## C diffusion along the Σ17 (410)[001] symmetric tilt grain boundary in fcc Cu
GGA-PBEsol results
remark: the same calculation in r2SCAN missed its lab check
energy of the segregated solute minus that at its most stable site in bulk Cu: -0.97 eV